First-principles data

1. NiAsS (space group P213), neutral Ni vacancy, 24-atom cell: DFT-LDA density of states within about 0.4 eV of the Fermi level 0.423 states/eV per atom
2. Sc$_6$IrAg$_5$ (space group No. 12), neutral $\mathrm{Ir_{Ag}}$ defect (site 2 of 3), supercell of 36 atoms: optPBE-vdW density of states within about 0.4 eV of the Fermi level 0.820 states/eV per atom
3. Ag$_3$Br$_2$Cl$_2$ (space group No. 2), $\mathrm{S_{Br}}$ defect, 1 out of 10: WC density of states within about 0.4 eV of the Fermi level 0.513 states/eV per atom
4. hexagonal Sb2Te (space group P-3m1), Nb substituting for Sb (site 3 of 3), 1 in 24: HSE density of states within about 0.4 eV of the Fermi level 0.212 states/eV per atom
5. Rh$_2$PtNi (space group No. 123), $\mathrm{Li_{Ni}}$ defect, 1 out of 8: BEEF-vdW density of states within about 0.4 eV of the Fermi level 1.388 states/eV per atom, spin polarisation near the Fermi level -22.22 %, net spin moment of the cell 12.83 μB, largest spin moment on one atom 0.817 μB
6. Mo2Ru2CN (space group Pm), neutral Ru-on-Mo antisite (next to 2 C and 1 N), 36-atom cell: HSEsol density of states within about 0.4 eV of the Fermi level 0.420 states/eV per atom
7. 4Hb-TaS2 (space group P63/mmc), Pt substituting for Ta (site 1 of 2), 1 in 12: r²SCAN+rVV10+SOC density of states within about 0.4 eV of the Fermi level 0.459 states/eV per atom
8. CaZn4Ge3 (space group P4/mmm), neutral Ge vacancy (8-fold site), 32-atom cell: GGA-PBEsol (remark: doubtful) density of states within about 0.4 eV of the Fermi level 0.260 states/eV per atom